Simulation summary

dissociation of adsorbed SiH₂(CH₃)₂ into adsorbed SiH(CH₃)₂ and H on Cu(111) / r2SCAN+rVV10//rev-vdW-DF2 (remark: the same calculation in rev-vdW-DF2 missed its lab check) / activation barrier from the adsorbed reactant: 0.03 eV / energy of the transition state relative to the gas-phase reactant: -0.80 eV